Calculated properties

## reconstructed rutile TiO₂(110) after fluorination, with terminal and bridging F and 2.6 O nm⁻² each replaced by 2 F, surface unit cell of 1.15 nm²
r2SCAN+rVV10 results
remark: a rebuilt layer, which a real surface needn't reach; from a provisional projection; sensitive to the slab's thickness
average ICOHP per intact back bond to F or O prior to modification, for surface Ti subsequently coordinated by 1 added F: -4.24 eV
average ICOHP of intact back bonds to F and O after modification, for surface Ti bonded to 1 added F: -4.41 eV